Calculated properties

## CaSnTe2 (R-3m, rhombohedral)
DFT (LDA) results
average volume per atom: 30.8 A^3/atom

## ZrAu2CuZn2 (C2/m, monoclinic)
DFT-HSE06 results
average volume per atom: 16.7 A^3/atom

## RbLi2BiBr3Cl3 (P1, triclinic)
DFT (LDA) results
average volume per atom: 29.5 A^3/atom

## ordered Al0.5Ga0.5Sb (R3m, rhombohedral), 4 + 4 superlattice
DFT-PBEsol results
average volume per atom: 28.9 A^3/atom

## VRh3Ga2 (P4/mmm, tetragonal)
DFT-HSE06 results
average volume per atom: 13.4 A^3/atom

## HfTiNi2Ge2 (R3m)
vdW-DF3-opt2 results
average volume per atom: 15.6 A^3/atom

## ordered Cd0.8Hg0.2O (I4/m, tetragonal)
MACE-MPA-0 (machine-learned potential) results
average volume per atom: 13.9 A^3/atom

## BaAg2PtAu (I4mm)
rVV10 results
average volume per atom: 24.3 A^3/atom

## ordered ZnS0.5Te0.5 (P3m1, trigonal), +3% uniaxial strain along [0001]
DFT-PBEsol results
average volume per atom: 23.8 A^3/atom

## CoAl (P213)
DFT-HSE06 results
average volume per atom: 11.7 A^3/atom

## KInS (P21/m)
DFT-HSE06 results
average volume per atom: 31.3 A^3/atom

## HfZrSe2Te2 (Cm)
HSE06+D3(BJ) results
average volume per atom: 25.9 A^3/atom

## RbK2ReO4 (I-4), +1.6% biaxial strain in the (001) plane
r2SCAN+rVV10 results
average volume per atom: 18.9 A^3/atom

## Mg3CoMn6O16 (P3m1, trigonal)
DFT-HSE06 results
remark: not the ground state
average volume per atom: 10.1 A^3/atom

## ordered Ba0.5Sr0.5FBr (P4mm, tetragonal)
DFT-r2SCAN results
average volume per atom: 23.7 A^3/atom

## Li2CdGeSe2Te2 (Fmm2)
MACE-MPA-0 (machine-learned potential) results
average volume per atom: 28.7 A^3/atom